Simulation summary

- Cu diffusion along the Σ19 (331)[1-10] symmetric tilt grain boundary in fcc Al: r²SCAN (remark: this method missed its lab check) E_segr vs the solute in its ground-state site in bulk Al (<0 = bound) -0.34 eV